Within rev-vdW-DF2, the reaction NH* + O* → OH* + N* on Si-terminated ZrSi2(021) (axes c < a < b) is found to have a transition-state N–H bond length for the bond being broken of 1.42 Å, a TS H···O distance (bond formation) of 1.15 Å, a ν‡ (magnitude of the imaginary frequency, fixed slab) of 989 cm-1, a net atomic Bader charges summed over the adsorbate in the transition state of -2.62 e and a ZPE correction to the forward barrier of -0.12 eV. Within rev-vdW-DF2, the transfer of one hydrogen atom from adsorbed NH2N to the Mo/N-terminated β-Mo2N(001) surface to leave adsorbed NHN is found to have a transition-state N–H bond length for the bond being broken of 1.37 Å, a ν‡ (magnitude of the imaginary frequency, fixed slab) of 1205 cm-1, a net atomic Bader charges summed over the adsorbate in the transition state of -1.03 e and a ZPE correction to the forward barrier of -0.17 eV.